At the DFT-r2SCAN level, an O atom (bonded to 1 In and 2 Ga; 3.69 Å from the defect) at an O vacancy (charge +2; the missing O was bonded to 2 In and 1 Zn; nearest metals In at 2.2 Å, In at 2.4 Å, Zn at 2.6 Å, Zn at 3.7 Å and Zn at 3.7 Å) in a-InGaZnO4 at a low density of 5.53 g/cm³ (remark: such values missed their lab check; a learned potential made the glass) shows a NQCC C_Q for ¹⁷O of 5.90 MHz and an electric-field-gradient (EFG) asymmetry η of 0.25.